First-principles data

oxidation of the Si–C bond in Si(OSiH₃)(OH)₂-CH₃ (a cluster model of a low-k organosilicate dielectric) by aqueous H₂O₂, 3 further explicit waters, etchant at 1 mol/L, multistep oxidation by LC-ωPBE-D3(BJ)/SMD//B3LYP-D4 (remark: this method missed its lab check) -> free energy of activation ΔG_act (25 °C, max. rise from reactants or any prior minimum) 195.7 kJ mol⁻¹, log10 of the Eyring rate constant per bond (s⁻¹) at 25 °C and 1 M etchant -21.5
the aqueous cleavage of the Si-O bond of Si(CH2CH2CF3)(OH)2-OSiH3 (a cluster model of a low-k film or a silane's monolayer) by HF2⁻, 3 further explicit waters, etchant at 1 mol/L, associative path by ωB97M-V/SMD//B3LYP-D4 (remark: this method missed its lab check) -> free energy of activation ΔG_act (25 °C, max. rise from reactants or any prior minimum) 52.2 kJ mol⁻¹, log10 of the Eyring rate constant per bond (s⁻¹) at 25 °C and 1 M etchant 3.7, log_10 of the per-bond second-order Eyring rate constant (M⁻¹ s⁻¹) at 25 °C in the dilute limit 3.7
the aqueous cleavage of the Si-N bond of Si(NHSiH3)2(OH)-NHSiH3 (a cluster model of silicon nitride) by acid hydrolysis with H3O⁺, 3 further explicit waters, etchant at 1 mol/L, an alternative to the lowest path found, associative path by PBE0-D3(BJ)/SMD//B3LYP-D4 (remark: this method missed its lab check; ωB97M-V's Si-N barriers are far below those from measured etch rates) -> free energy of activation ΔG_act (25 °C, max. rise from reactants or any prior minimum) 56.2 kJ mol⁻¹
the aqueous oxidation of the Si-Si bond of SiH2F-SiH3 (a cluster model of silicon) by ClO⁻, 3 further explicit waters, etchant at 1 mol/L, an alternative to the lowest path found, multistep oxidation by LC-ωPBE-D3(BJ)/SMD//B3LYP-D4 (remark: this method missed its lab check; only the oxidant's O transfer was searched, and its Cl transfer may be much faster) -> free energy of activation ΔG_act (25 °C, max. rise from reactants or any prior minimum) 73.5 kJ mol⁻¹
aqueous reaction in which the HO₂⁻ anion oxidizes the germanium–silicon bond of the SiGe model cluster Ge(GeH₃)(SiH₃)(OH)-SiH₃, 3 further explicit waters, etchant at 1 mol/L, an alternative to the lowest path found, multistep oxidation by LC-ωPBE-D3(BJ)/SMD//B3LYP-D4 (remark: this method missed its lab check; ωB97M-V's barriers for Ge and SiGe are far above those from measured etch rates) -> free energy of activation ΔG_act (25 °C, max. rise from reactants or any prior minimum) 63.9 kJ mol⁻¹
hydrolysis of the Ge–O bond of Ge(OH)₃-OSiH₃ (a cluster model of SiGe oxide) in aqueous solution, 1 further explicit water, in pure water, associative path by PBE0-D3(BJ)/SMD//B3LYP-D4 (remark: this method missed its lab check) -> free energy of activation ΔG_act (25 °C, max. rise from reactants or any prior minimum) 76.6 kJ mol⁻¹, log10 of the pseudo-first-order Eyring rate constant per bond in s⁻¹ at 25 °C in pure water -0.6
the aqueous cleavage of the Si-O bond of Si(OH)3-OSiH3 (a cluster model of SiO2) by acid hydrolysis with H3O⁺, 6 further explicit waters, etchant at 1 mol/L, an alternative to the lowest path found, associative path by PBE0-D3(BJ)/SMD//B3LYP-D4 (remark: this method missed its lab check; probably too high, as the hydronium must stay beside the bond) -> free energy of activation ΔG_act (25 °C, max. rise from reactants or any prior minimum) 77.9 kJ mol⁻¹
SiH(NH₂)₂-H + HO₂⁻ reaction in water oxidizing the Si-H bond (cluster model of hydrogen-rich nitride or polysilazane), 3 further explicit waters, etchant at 1 mol/L, an alternative to the lowest path found, multistep oxidation by DLPNO-CCSD(T)/CBS//B3LYP-D4 plus ωB97M-V/SMD solvation (remark: this method missed its lab check) -> free energy of activation ΔG_act (25 °C, max. rise from reactants or any prior minimum) 50.6 kJ mol⁻¹